First-principles data

crystal  symmetry  system  theory  remark  result
gaseous SeO2Cl2  -  name: dichlorodioxoselenium  binary-encounter-Bethe (BEB) theory on Hartree-Fock orbitals with an ωB97M-V threshold  not checked against measurements  total EI cross section (200 eV) 9.00 Å²; total EI cross section (500 eV) 5.41 Å²; total EI cross section (1000 eV) 3.31 Å²
gaseous RuO4  -  10 Pa in 100 Pa of N2  unimolecular rate theory on ωB97M-V//PBE0-D3(BJ)  this method missed its lab check on main-group rates; faster routes may be missing; the fastest channel needs a change of spin, so may be far slower; unsure, as CCSD(T) disagrees  log₁₀ k_uni,tot (s⁻¹), upper bound for one-step decomposition at T = 100 °C -29.3; log₁₀ k_uni,tot (s⁻¹), upper bound for one-step decomposition at T = 200 °C -20.2; log₁₀ k_uni,tot (s⁻¹), upper bound for one-step decomposition at T = 300 °C -14.3; log₁₀ k_uni,tot (s⁻¹), upper bound for one-step decomposition at T = 400 °C -10.3
HfO2 with tungsten on 12.5% of its cation sites and charge-compensating vacancies on 6.25% of its cation sites, in the polar orthorhombic Pca2_1 phase  -  at zero stress, single quasirandom Hf26W4O64 supercell without domain walls, tensor axes: 1 long axis, 3 along P (P = 0 in fluorite)  r2SCAN+rVV10  not checked against measurements  elastic stiffness constant C11 225 GPa; elastic stiffness constant C22 326 GPa; elastic stiffness constant C33 331 GPa; elastic stiffness constant C23 103 GPa; elastic stiffness constant C13 55 GPa; elastic stiffness constant C12 95 GPa
hydroxylated α-Al2O3 (0001) facet with bridge-bonded OH at a surface concentration of 15.3/nm²  -  intact adsorbed ZrCl4, coverage 0.73 × 10¹⁴ cm⁻²  r2SCAN on r2SCAN+rVV10 geometries  -  adsorbate-induced vacuum level shift relative to the adsorbate-free surface 1.99 eV
free-standing (101) slab of tetragonal (P42/nmc) Hf0.5Zr0.5O2 with 6 cation layers  -  indices in the a, b, c = 3.6, 3.6, 5.2 Å setting, Hf/Zr alternating plane by plane, after adsorption of 2 H2O per side per 45 Å² cell  PBEsol on r2SCAN+rVV10 geometries  the same calculation in r2SCAN+rVV10 missed its lab check  surface energy σ (mean of both faces, relative to the crystal and free H2O at 0 K) 0.28 J/m²; reaction energy per H2O taken up by the bare film (negative if exothermic) -1.321 eV
α-germanium selenide  No. 62  La at the Ge position (La_Ge)  DD-RSH-CAM  -  La–Se nearest-neighbour bond length for charge +1 2.97 Å; off-centre displacement of the La atom at charge +1 0.62 Å
gaseous PH2(NHtBu)  -  name: (tert-butylamino)phosphine  ωB97M-V//ωB97X-D3(BJ)  -  cation relaxation energy (E_relaxed − E_neutral geometry) -1.03 eV
diamond-cubic Ge  Fd-3m  Sb on Ge's site next to a vacancy of Ge, net spin 1 μB at charge -2 and 0 μB at charge -3  HSE06 + one-dimensional multiphonon theory  less sure for a partly filled level; depends on the cell's size; other routes probably dominate; such values missed their lab check badly, and real capture can be far faster  electron capture cross-section σn at 300 K via direct multiphonon emission, defect charge q = -2 before capture 1.3e-18 cm²; electron capture cross-section σn at 150 K via direct multiphonon emission, defect charge q = -2 before capture 2.5e-20 cm²; electron capture cross-section σn at 450 K via direct multiphonon emission, defect charge q = -2 before capture 6.4e-18 cm²; nonradiative electron capture coefficient at 300 K, direct multiphonon emission, for a center initially in charge state -2 3.3e-11 cm³/s; thermal activation energy of σn near 300 K, electron capture at q = -2 0.12 eV
1T-PtS2 (monolayer, free-standing), defect: Sb adatom  -  -  HSE06  the defect holds the carrier little better than the perfect sheet does; such values missed their lab check  (+2/+1) level relative to the valence band maximum -0.22 eV; (+2/+1) level's depth below the conduction band minimum 2.91 eV; (+2/+1) charge transition level relative to the vacuum level -7.24 eV
loss of one H atom from adsorbed Ru(C2H5)Cl(CO)3 to the surface, forming Ru(C2H4)Cl(CO)3* and H*, on Al-terminated RuAl(100)  -  -  harmonic transition-state theory on RPBE//rev-vdW-DF2  -  log10 of the forward rate coefficient in s⁻¹ at 200 °C -4.9; log10 of the forward rate coefficient in s⁻¹ at 300 °C -1.9; log10 of the forward rate coefficient in s⁻¹ at 400 °C 0.3; log10(k_rev/s⁻¹) at 300 °C, per site at unit coverages 3.1
gas-phase reaction TaCl4(NHEt) → TaCl4(NH2) + C2H4  -  -  PBE0-D3(BJ)  -  transition-state imaginary wavenumber (magnitude) 976 cm⁻¹; transition-state C-H bond length (bond being broken) 1.237 Å; transition-state N-C bond length (bond being broken) 2.407 Å; transition-state N-H bond length (bond being formed) 1.783 Å
AlH2(iPr-amd) adsorbed on Al-terminated θ-CuAl2(001)  -  iPr-amd: N,N'-diisopropylacetamidinate  rev-vdW-DF2  -  nearest surface Cu distance from adsorbate Al 2.50 Å; shortest bond from adsorbate Al to surface Al 2.75 Å; nearest surface Al distance from adsorbate C 2.23 Å; nearest surface Al distance from adsorbate N 1.93 Å; nearest surface Al distance from adsorbate H 1.81 Å; r(Al–C) within the adsorbate 2.53 Å
Al interstitial migrating along the Σ3 (112)[1-10] symmetric tilt boundary of a bicrystal of CsCl-type IrAl  -  -  GGA-PBEsol  not checked against measurements; a path might leave an antisite behind; may depend on the cell's width  migration activation energy Ea,m parallel to [11-1] 1.25 eV; excess migration barrier over bulk for the easiest direction 0.46 eV; migration barrier in the easiest direction minus the bulk's, plus the segregation energy -2.62 eV
F_O in a-Ga2O3  -  O site, d(Ga–O) = 1.86, 1.86, 1.89 Å in the defect-free cell  HISS  a learned potential made the glass; not checked against measurements; one site in one model; may include the glass's own relaxation  (+1/-1) level's depth below the conduction band minimum 0.39 eV
gas-phase protolysis Rh(acac)(cod) + N2H4 → Rh(NH2NH)(cod) + Hacac  -  Hacac: acetylacetone (enol), acac: acetylacetonate, cod: 1,5-cyclooctadiene  ωB97X-D3(BJ)  -  Rh-N distance (new bond, first product) 1.99 Å; Mayer bond order (MBO) of the newly formed Rh–N bond in the first product 1.17; q_Rh (Hirshfeld, product 1) 0.28 e; length of the newly formed H–O bond in the second product 1.01 Å; Mayer bond order of the second product's new hydrogen–oxygen bond 0.86
4H-silicon carbide  -  Cu in an interstitial position (Cu_i), polytype 4H, defect charge +1, defect conc. 1E20/cm3, excl. free-carrier scattering, directional avg.  r2SCAN + T-matrix and Boltzmann transport  this method missed its lab check on dopants that give free carriers; the defect's scattering is probably a little low  reduction in lattice thermal conductivity at 300 K 57 %; thermal resistivity increment ΔW (300 K) 3.1 m K/kW